{"compound": "SiF4 + CH3 → SiF3 + CH3F (abstraction, gas phase)", "method": "transition-state theory with Eckart tunneling on ωB97M-V//ωB97X-D3(BJ)", "log10 of the high-pressure-limit rate constant (cm³ molecule⁻¹ s⁻¹) at 100 °C": -50.1, "log10 of the high-pressure-limit rate constant (cm³ molecule⁻¹ s⁻¹) at 200 °C": -42.1, "log10 of the high-pressure-limit rate constant (cm³ molecule⁻¹ s⁻¹) at 300 °C": -36.8, "log10 of the high-pressure-limit rate constant (cm³ molecule⁻¹ s⁻¹) at 400 °C": -33.1}
{"compound": "the gas-phase dissociative ionization e⁻ + LaBr → La + Br⁺ + 2 e⁻", "method": "B2GP-PLYP-D3(BJ)//ωB97X-D3(BJ)", "remark": "not checked against measurements; includes a large, rough spin-orbit shift; a ground state's spin is unsure; spin-contaminated; an atom's spin-orbit lowering may be too small", "thermochemical threshold at 0 K [eV]": 16.27}
{"compound": "an isolated pair of neutral Si and Ir atoms", "system": "lowest electronic state found, head-on collision, by centre-of-mass energy", "method": "scalar-relativistic MP2", "remark": "not checked against measurements", "r_min at 1000 eV [angstrom]": 0.571}
{"compound": "amorphous Ga2O3", "system": "Ga atom (bonded to 4 O; to 5 O without the defect; 2.12 Å from the defect) at an O vacancy (charge 0; the missing O was bonded to 3 Ga; nearest metals Ga at 1.4 Å, Ga at 1.6 Å, Ga at 2.1 Å, Ga at 3.0 Å and Ga at 3.4 Å)", "method": "HSE06 on r²SCAN geometries", "remark": "such values missed their lab check; a learned potential made the glass", "C_Q(⁷¹Ga) [MHz]": 25.1}